Simulation summary

Sr6YGa(BO3)6 (R-3); r2SCANh; cell volume per atom 12.2 A^3/atom
monoclinic La1 Mo1 O4 (C2/c, No. 15); r2SCAN+U; cell volume per atom 13.8 A^3/atom
Ta54C (P4/mmm), no spin; DFT-r2SCAN; cell volume per atom 17.8 A^3/atom
tetragonal Al2 Sn1 Y5 (I4/mcm, No. 140); r2SCAN+rVV10; cell volume per atom 27.2 A^3/atom
triclinic Hf1 O24 Sr8 Zr7 (P-1, No. 2); r2SCAN0; cell volume per atom 13.7 A^3/atom
hexagonal aluminum monotelluride (P63/mmc, No. 194); optB86b-vdW; cell volume per atom 31.3 A^3/atom
orthorhombic Hf2 Rh5 Sn1 (Pbam, No. 55); DFT-r2SCAN; cell volume per atom 15.8 A^3/atom
rhombohedral C2 Ta1 Y1 (R-3m, No. 166); r2SCAN+rVV10; cell volume per atom 13.1 A^3/atom